Simulation summary

+1.5%-strained Ir/Rh(111) at 180 °C / RPBE harmonic vibrations / stretching frequency ν(M–CO) at the on-top site 530 cm⁻¹ / C–O stretching frequency of atop CO 2043 cm⁻¹
Ag3Pd/Ag(111) at 50 °C / RPBE harmonic vibrations / stretching frequency ν(M–CO) at the on-top site 404 cm⁻¹
Rh/Ru/Ir(111) at +2% strain, 50 °C / RPBE harmonic vibrations / stretching frequency ν(M–CO) at the on-top site 476 cm⁻¹